DFT results

Pb3STeSe (space group #12) by HISS => alloy formation enthalpy from the P-3m1 parent compounds Pb3STe2 and Pb3SSe2 15.03 meV per atom